Calculated properties

formula; system; functional; remark; γ [J m⁻²]; H2O coverage [H2O per nm²]
(100) surface of rutile (P42/mnm) GeO2; with water at a chemical potential of -1.5 eV from a free molecule's energy at 0 K, lowest termination found; r2SCAN+rVV10; not checked against measurements; 1.48; 0